ωB97X-D3(BJ) run on gaseous BiCl, name: bismuth monochloride finished: stockholder (Hirshfeld) charge on Bi = 0.24 e, stockholder (Hirshfeld) charge on Cl = -0.24 e, Hirshfeld spin population on the Bi atom = 1.86, Hirshfeld spin population on the Cl atom = 0.14
ωB97X-D3(BJ) run on gaseous Bi(SH)⁺, doublet, cation of: (sulfanyl)bismuth finished: stockholder (Hirshfeld) charge on Bi = 0.83 e, Hirshfeld (stockholder) charge of the sulphanyl (SH) ligand = 0.17 e, Hirshfeld spin population on the Bi atom = 0.95, Hirshfeld spin population on the sulfanyl ligand = 0.04
ωB97X-D3(BJ) run on gaseous Bi(vinyl)⁺, doublet, cation of: vinylbismuth finished: stockholder (Hirshfeld) charge on Bi = 0.86 e, Hirshfeld charge of the vinyl ligand = 0.14 e, Hirshfeld spin population on the Bi atom = 0.95, spin population on the CH=CH2 group (Hirshfeld) = 0.05
ωB97X-D3(BJ) run on gaseous Bi(SH)2⁻, singlet, anion of: bis(sulfanyl)bismuth finished: stockholder (Hirshfeld) charge on Bi = -0.28 e, Hirshfeld charge per sulfanyl ligand = -0.36 e
ωB97X-D3(BJ) run on gaseous BiCl2⁺, singlet, cation of: bismuth dichloride finished: stockholder (Hirshfeld) charge on Bi = 1.02 e, Hirshfeld charge on each Cl atom = -0.01 e
ωB97X-D3(BJ) run on gaseous BiCl⁻, doublet, anion of: bismuth monochloride finished: stockholder (Hirshfeld) charge on Bi = -0.56 e, stockholder (Hirshfeld) charge on Cl = -0.44 e, Hirshfeld spin population on the Bi atom = 0.95, Hirshfeld spin population on the Cl atom = 0.05
ωB97X-D3(BJ) run on gaseous BiCl⁺, doublet, cation of: bismuth monochloride finished: stockholder (Hirshfeld) charge on Bi = 0.99 e, stockholder (Hirshfeld) charge on Cl = 0.01 e, Hirshfeld spin population on the Bi atom = 0.91, Hirshfeld spin population on the Cl atom = 0.09
ωB97X-D3(BJ) run on gaseous BiI3, name: bismuth triiodide finished: stockholder (Hirshfeld) charge on Bi = 0.41 e, Hirshfeld charge on each I atom = -0.14 e
ωB97X-D3(BJ) run on gaseous BiF, name: bismuth monofluoride finished: stockholder (Hirshfeld) charge on Bi = 0.31 e, stockholder (Hirshfeld) charge on F = -0.31 e, Hirshfeld spin population on the Bi atom = 1.90, Hirshfeld spin population on the F atom = 0.10
ωB97X-D3(BJ) run on gaseous BiO⁻, triplet, anion of: bismuth monoxide finished: stockholder (Hirshfeld) charge on Bi = -0.41 e, stockholder (Hirshfeld) charge on O = -0.59 e, Hirshfeld spin population on the Bi atom = 1.54, Hirshfeld spin population on the O atom = 0.46
ωB97X-D3(BJ) run on gaseous BiI3⁻, doublet, anion of: bismuth triiodide finished: stockholder (Hirshfeld) charge on Bi = 0.22 e, lowest Hirshfeld (stockholder) charge at any one iodine centre = -0.47 e, Hirshfeld charge of the most positive iodine atom = -0.27 e, Hirshfeld spin population on the Bi atom = 0.80, lowest Hirshfeld spin population among the iodine atoms = 0.06, highest Hirshfeld-partitioned spin population at a single I center = 0.07
ωB97X-D3(BJ) run on gaseous Bi(OMe)2⁻, singlet, anion of: dimethoxobismuth finished: stockholder (Hirshfeld) charge on Bi = -0.13 e, stockholder (Hirshfeld) charge per MeO ligand = -0.44 e
ωB97X-D3(BJ) run on gaseous BiCl2, name: bismuth dichloride finished: stockholder (Hirshfeld) charge on Bi = 0.45 e, Hirshfeld charge on each Cl atom = -0.22 e, Hirshfeld spin population on the Bi atom = 0.86, Hirshfeld spin on each Cl = 0.07
ωB97X-D3(BJ) run on gaseous BiOF⁺, doublet, cation of: fluorooxobismuth finished: stockholder (Hirshfeld) charge on Bi = 1.27 e, stockholder (Hirshfeld) charge on O = -0.09 e, stockholder (Hirshfeld) charge on F = -0.18 e, Hirshfeld spin population on the Bi atom = -0.01, Hirshfeld spin population on the O atom = 0.99, Hirshfeld spin population on the F atom = 0.02